When VFe6Rh in P4/mmm is calculated with DFT-r2SCAN, the interband ε2 (0.5 eV) is 49, the interband ε2 (0.75 eV) is 44, the interband ε2 (1 eV) is 31, the interband ε2 (1.25 eV) is 30, the interband ε2 (1.5 eV) is 30 and the interband ε2 (2 eV) is 28. When Ba2MgPt4Ga3 in P-4m2 is calculated with DFT-r2SCAN, the interband ε2 (3 eV) is 8.1 and the interband ε2 (5 eV) is 5.2. We ran DFT-r2SCAN on ZrNi4Ge2 in P42/mnm and found that its interband ε2 (3 eV) is 11 and its interband ε2 (5 eV) is 8.7. When Ag2Au3Sn2 in P-1 is calculated with DFT-r2SCAN, the interband ε2 (3 eV) is 11 and the interband ε2 (5 eV) is 4.7. When HfRh8 in I4/mmm is calculated with DFT-r2SCAN, the interband ε2 (3 eV) is 19 and the interband ε2 (5 eV) is 7.3. When Mg2Au2Bi in P4/mbm is calculated with DFT-r2SCAN, the interband ε2 (0.5 eV) is 76, the interband ε2 (0.75 eV) is 53, the interband ε2 (1 eV) is 26, the interband ε2 (1.25 eV) is 16, the interband ε2 (1.5 eV) is 15 and the interband ε2 (2 eV) is 31. We ran DFT-r2SCAN on Sc2NiPd in Fm-3m and found that its interband ε2 (0.5 eV) is 5.7, its interband ε2 (0.75 eV) is 11, its interband ε2 (1 eV) is 12, its interband ε2 (1.25 eV) is 9.5, its interband ε2 (1.5 eV) is 6.9 and its interband ε2 (2 eV) is 7.5. When CaIrSn in Pnma is calculated with DFT-r2SCAN, the interband ε2 (0.5 eV) is 67, the interband ε2 (0.75 eV) is 45, the interband ε2 (1 eV) is 25, the interband ε2 (1.25 eV) is 17, the interband ε2 (1.5 eV) is 18 and the interband ε2 (2 eV) is 17. When Ba3InTe2O9 in P-3m1 is calculated with DFT-r2SCAN, the interband ε2 (3 eV) is 1.8 and the interband ε2 (5 eV) is 2.7. We ran DFT-r2SCAN on Mg6AgIn in P-6m2 and found that its interband ε2 (3 eV) is 5.7 and its interband ε2 (5 eV) is 0.99. We ran DFT-r2SCAN on EuCuOSe in P4/nmm and found that its interband ε2 (0.5 eV) is 24, its interband ε2 (0.75 eV) is 5.0, its interband ε2 (1 eV) is 2.6, its interband ε2 (1.25 eV) is 1.1, its interband ε2 (1.5 eV) is 1.0 and its interband ε2 (2 eV) is 1.6. When Au5Si2Bi2 in P-1 is calculated with DFT-r2SCAN, the interband ε2 (3 eV) is 12 and the interband ε2 (5 eV) is 6.8. When Sr2Ga3Al in P-6m2 is calculated with DFT-r2SCAN, the interband ε2 (3 eV) is 15 and the interband ε2 (5 eV) is 6.2. When AuTa2Se6 in C2/m is calculated with r2SCAN+rVV10, the interband ε2 (0.5 eV) is 15, the interband ε2 (0.75 eV) is 12, the interband ε2 (1 eV) is 11, the interband ε2 (1.25 eV) is 7.3, the interband ε2 (1.5 eV) is 5.6 and the interband ε2 (2 eV) is 8.3. When CrAl in P4/nmm is calculated with DFT-r2SCAN, the interband ε2 (0.5 eV) is 4.8, the interband ε2 (0.75 eV) is 7.1, the interband ε2 (1 eV) is 10, the interband ε2 (1.25 eV) is 22, the interband ε2 (1.5 eV) is 24 and the interband ε2 (2 eV) is 23. When LaCoNiSi2 in I-4m2 is calculated with DFT-r2SCAN, the interband ε2 (0.5 eV) is 30, the interband ε2 (0.75 eV) is 28, the interband ε2 (1 eV) is 17, the interband ε2 (1.25 eV) is 14, the interband ε2 (1.5 eV) is 13 and the interband ε2 (2 eV) is 12. When Nb2RhPd in P4/mmm is calculated with DFT-r2SCAN, the interband ε2 (0.5 eV) is 59, the interband ε2 (0.75 eV) is 36, the interband ε2 (1 eV) is 37, the interband ε2 (1.25 eV) is 52, the interband ε2 (1.5 eV) is 47 and the interband ε2 (2 eV) is 28. We ran DFT-r2SCAN on CaLaRh2Al in Imm2 and found that its interband ε2 (3 eV) is 14 and its interband ε2 (5 eV) is 5.6. When ScCu3Si2 in Immm is calculated with DFT-r2SCAN, the interband ε2 (0.5 eV) is 42, the interband ε2 (0.75 eV) is 30, the interband ε2 (1 eV) is 26, the interband ε2 (1.25 eV) is 20, the interband ε2 (1.5 eV) is 20 and the interband ε2 (2 eV) is 24. We ran DFT-r2SCAN on La3PdC in C2/m and found that its interband ε2 (0.5 eV) is 51, its interband ε2 (0.75 eV) is 34, its interband ε2 (1 eV) is 27, its interband ε2 (1.25 eV) is 23, its interband ε2 (1.5 eV) is 19 and its interband ε2 (2 eV) is 16. We ran DFT-r2SCAN on Ba2Rh2Cu in Immm and found that its interband ε2 (0.5 eV) is 28, its interband ε2 (0.75 eV) is 23, its interband ε2 (1 eV) is 19, its interband ε2 (1.25 eV) is 23, its interband ε2 (1.5 eV) is 19 and its interband ε2 (2 eV) is 17. We ran r2SCAN+rVV10 on Th6PdSb2 in P-62m and found that its interband ε2 (0.5 eV) is 117, its interband ε2 (0.75 eV) is 77, its interband ε2 (1 eV) is 62, its interband ε2 (1.25 eV) is 47, its interband ε2 (1.5 eV) is 39 and its interband ε2 (2 eV) is 21. We ran r2SCAN+rVV10 on La6Ge3TeS2 in C2/m and found that its interband ε2 (3 eV) is 8.4 and its interband ε2 (5 eV) is 8.1. When Ac2Ni2In in Cmmm is calculated with DFT-r2SCAN, the interband ε2 (3 eV) is 13 and the interband ε2 (5 eV) is 5.0. We ran DFT-r2SCAN on Mg6Ag2Ga in Immm and found that its interband ε2 (3 eV) is 5.0 and its interband ε2 (5 eV) is 1.2. When Sr3Ni4Ir2As6 in Immm is calculated with DFT-r2SCAN, the interband ε2 (3 eV) is 7.2 and the interband ε2 (5 eV) is 7.8. We ran DFT-r2SCAN on Ca2Pd6Te in C2/m and found that its interband ε2 (3 eV) is 10 and its interband ε2 (5 eV) is 5.3. We ran r2SCAN+rVV10 on In5Bi6 in Immm and found that its interband ε2 (0.5 eV) is 133, its interband ε2 (0.75 eV) is 99, its interband ε2 (1 eV) is 74, its interband ε2 (1.25 eV) is 53, its interband ε2 (1.5 eV) is 45 and its interband ε2 (2 eV) is 29. When TiVC2 in P63/mmc is calculated with DFT-r2SCAN, the interband ε2 (0.5 eV) is 15, the interband ε2 (0.75 eV) is 13, the interband ε2 (1 eV) is 16, the interband ε2 (1.25 eV) is 28, the interband ε2 (1.5 eV) is 40 and the interband ε2 (2 eV) is 26. We ran DFT-r2SCAN on La2MgRh3Sn4 in P-4m2 and found that its interband ε2 (3 eV) is 8.9 and its interband ε2 (5 eV) is 7.8. We ran DFT-r2SCAN on CaSc3Pd8 in R3m and found that its interband ε2 (3 eV) is 12 and its interband ε2 (5 eV) is 6.7. We ran DFT-r2SCAN on Y3Ag4Si4 in Immm and found that its interband ε2 (0.5 eV) is 36, its interband ε2 (0.75 eV) is 18, its interband ε2 (1 eV) is 15, its interband ε2 (1.25 eV) is 15, its interband ε2 (1.5 eV) is 15 and its interband ε2 (2 eV) is 18.